With a mean-field microkinetic model on RPBE//rev-vdW-DF2 (worse than guessing on published processes), we obtain for a thermal ALD Ni₂Al₃ film deposited on the Al-terminated Ni₂Al₃(101̄1) substrate by dosing Ni(CO)₄ before Al(CH₃CH(CH₂)CH₃)3 in each cycle (doses: 10 Pa for 2 s then 100 Pa for 10 s, with 5 s purges) (remark: this model missed its lab check; growth from the precursor alone may be false; the model has no sink for the precursor's carbon, so any that stays limits growth; self-limited growth, off the film's composition; not yet steady) a net Al loading per cycle at T = 300 °C of 0.0058 atoms/nm² and a net Ni loading per cycle at T = 300 °C of 0.21 atoms/nm².
With a mean-field microkinetic model on optB88-vdW//rev-vdW-DF2 (worse than guessing on published processes), we obtain for thermal ALD of NiAl on Al-terminated NiAl(100) from Ni(dmap)2, then Al(CH3)3, then H2 (doses: 10 Pa for 2 s then 100 Pa for 10 s then 100 Pa for 10 s, with 5 s purges, dmap: 1-dimethylamino-2-propoxide) (remark: this model missed its lab check; growth from the precursor alone may be false; the precursor already loosens a ligand as it lands; the model has no sink for the precursor's carbon, so any that stays limits growth; saturation is unsure, as dense layers rebuild the surface; no growth of NiAl, with solid C favoured; that may be false, as this functional puts deposition too far uphill; not yet steady; a gap in growth may be false, as a full layer can jam in the model) a net Al loading per cycle at T = 200 °C of 0.037 atoms/nm² and a net Ni loading per cycle at T = 200 °C of 0.032 atoms/nm².